{"compound": "V₄Rh₃Pt", "space_group": "Pmma, no. 51", "method": "DFT-r2SCAN", "enthalpy of formation [eV atom⁻¹]": -0.46}
{"compound": "K2PtTe3O12", "space_group": "R-3m", "method": "DFT-r2SCAN", "enthalpy of formation [eV atom⁻¹]": -1.22}
{"compound": "Ag₃Zn₂Al₂", "space_group": "P1̄, no. 2", "method": "DFT-r2SCAN", "enthalpy of formation [eV atom⁻¹]": -0.01}
{"compound": "Ca₂PdGa₇", "space_group": "P4̄m2, no. 115", "method": "DFT-r2SCAN", "enthalpy of formation [eV atom⁻¹]": -0.52}